Simulation summary

ordered CuSi0.5Ge0.5O3 (Pmm2) | PBEsol+SOC | calculated band gap Eg: 0.00 eV
RuRhZnSn (F-43m), (110) facet, 4.4 Å thick layer | r2SCAN | calculated band gap Eg: 0.00 eV
Co5Si (P4/mmm) | HISS | calculated band gap Eg: 0.00 eV
VO2 (I4/m), (110) facet, 14.1 Å thick layer | PBEsol | calculated band gap Eg: 0.00 eV; vs observed: bulk VO2 (monoclinic): band gap = 0.7 eV (semiconducting phase below 68 C)
GdMn2Si2 (I4/mmm), (100) facet, 7.7 Å thick layer | r2SCAN | calculated band gap Eg: 0.00 eV
Ca2AlTaO6 (P21/c), (010) surface, 10.8 Å film | rev-vdW-DF2 | calculated band gap Eg: 3.34 eV
Zr4AuIn3 (P4/mmm), (110) surface, 6.6 Å film | HSE06 | calculated band gap Eg: 0.00 eV
In3NSb2 (I-4m2) | HISS+SOC | calculated band gap Eg: 0.00 eV
Au3CuIn (P21/c), (001) facet, 16.6 Å thick layer | HISS | calculated band gap Eg: 0.00 eV
ordered Sn0.75Ge0.25S1.5Se0.25Te0.25 (Cm) | PBEsol | calculated band gap Eg: 0.00 eV
Pt2NiGe4 (R-3m), (11-20) facet, 7.8 Å thick layer | r2SCAN | calculated band gap Eg: 0.00 eV
NiCu, (001) film, about 8 Å thick ({10-11} on the underlying hexagonal axes), with Ag for the outermost Cu | PBEsol | calculated band gap Eg: 0.00 eV
Ga2GeBi (I-42d) | HSE06 | calculated band gap Eg: 0.00 eV
ullmannite-type IrSbSe (P213) | LDA | calculated band gap Eg: 1.22 eV
BiAsSe3 (R3m), sheet, 3 layers | mBEEF | calculated band gap Eg: 0.68 eV
Y3RhGa3Si2 (P-62m), (10-10) facet, 17.7 Å thick layer | r2SCAN | calculated band gap Eg: 0.00 eV
Ti2WCu4Al (P21/m), (010) facet, 6.7 Å thick layer | r2SCAN | calculated band gap Eg: 0.00 eV
HfNbTi3C5 (I4mm), (110) facet, 4.4 Å thick layer | HSE12s | calculated band gap Eg: 0.00 eV
Ru5Ni (R32) | r2SCAN | calculated band gap Eg: 0.00 eV
Co4ZnGa3 (R-3m), (11-20) facet, 4.0 Å thick layer | HISS | calculated band gap Eg: 0.00 eV
Ca2Pd3 (Cmce), (110) surface, 7.0 Å film | r2SCAN+rVV10 | calculated band gap Eg: 0.00 eV
Cs3BP2 (C2/c), (110) facet, 6.6 Å thick layer | HSE06 | calculated band gap Eg: 1.49 eV
Ag2V3S6Te (P-62m), (10-10) facet, 4.7 Å thick layer | HSE06 | calculated band gap Eg: 0.00 eV
Ga2AlP2Sb (Cm), (010) facet, 4.0 Å thick layer | PBEsol | calculated band gap Eg: 1.61 eV